| compound | symmetry | system | functional | result |
|---|---|---|---|---|
| ZrSeTe | C2/m | -1.6% [010] uniaxial strain | HSE06+D3(BJ) | calculated band gap 0.00 eV |
| In4AlPSb4 | Imm2 | - | GGA-PBEsol | density of states within about 0.2 eV of the Fermi level 0.016 states/eV per atom |